Simulation summary

compound	space group	case	functional	remark	result
monoclinic GeSeTe	P2_1/m	-	OFR2	-	density of electronic states g(E) within roughly 0.2 eV on either side of the Fermi level 0.048 states/eV per atom
tetragonal YNiB4	I4/mmm	point defect C_B (3-fold site), 1 in 16	r²SCAN	-	substitutional energy 0.86 eV
tetragonal MnCo4Ni4	I4/mmm	-	PBEsol	-	magnetization M 1.30 μB per atom
tetragonal VSiTe	P4/nmm	isolated sheet, 1 layer	LDA	-	workfunction 4.74 eV
monoclinic TaNbO5	P2_1/m	(010) face, 3.8 Å film	HSE06@PBE	-	calculated band-gap energy 4.70 eV
γ-GaSe	-	point defect Re_Ga (site 2 of 2), 25% Re	DD-RSH-CAM	doubtful: the k-points may have missed a band edge, or a crossing of bands	calculated ε(lowest unoccupied) − ε(highest occupied) 0.188 eV
triclinic Pd5Bi2	P-1	neutral point defect V_Pd (site 2 of 4), 28-atom cell, Bi-rich	SevenNet-l3i5 (machine-learned potential)	-	formation energy 0.05 eV
LiBaP	P-6m2	(11-20) surface, 8.7 Å film	r²SCAN	-	mean nearest-neighbor separation 2.641 Å; separation of the film's two opposite outermost atomic planes 6.811 Å; shortest interatomic distance 2.344 Å
tetragonal SrMgZnGa2	I-4m2	(100) face, 8.7 Å film	HSE06	-	calculated band-gap energy 0.00 eV
orthorhombic La2Cu2Al5Ga	Amm2	-	r²SCAN+D3(BJ)-ATM+SOC	-	density of electronic states g(E) within roughly 0.4 eV on either side of the Fermi level 0.276 states/eV per atom; ΔE_mix vs. I4mm LaCuGa3 and I4mm LaCuAl3 -23.52 meV atom⁻¹
fluorite-type PuH2	-	point defect Zr_Pu, 1 in 8	LDA	not the ground state	density of electronic states g(E) within roughly 0.4 eV on either side of the Fermi level 1.603 states/eV per atom; near-EF spin polarization 83.98 %; total spin magnetic moment of the cell 36.97 Bohr magnetons; maximum atom-resolved spin moment 4.195 Bohr magnetons
orthorhombic CaMgTi4O8	Amm2	-	SevenNet-l3i5 (machine-learned potential)	-	shear modulus (VRH average) 73.45 GPa; modulus of elasticity (Hill average) 193.9 GPa; highest phonon frequency at q = 0 for the cell used in the calculation 584.8 cm-1; ΔE_mix vs. Cmcm CaTi2O4 and Cmcm MgTi2O4 5.974 meV atom⁻¹; Poisson's ratio νH in the Hill approximation 0.320; longitudinal wave velocity of the polycrystalline aggregate 7.989 km/s
TiIr	-	(010) thin film, about 8 Å thick ({110} on the underlying tetragonal axes), with Co for the outermost Ir	LDA	-	density of electronic states g(E) within roughly 0.2 eV on either side of the Fermi level 1.220 states/eV per atom
hexagonal Ni3Sn	P6_3/mmc	point defect Sb_Sn, 1 in 6	r²SCAN+SOC	doubtful: it includes the strain energy of another functional's geometry	substitutional energy 0.12 eV
Pd8TaIn7	Cmmm	middle pair	HSE06	-	density of electronic states g(E) within roughly 0.4 eV on either side of the Fermi level 0.343 states/eV per atom
CaPS3	-	neutral point defect S_P in a sheet, 40-atom cell, from the pure elements	r²SCAN+D3(BJ)-ATM	-	formation energy 3.16 eV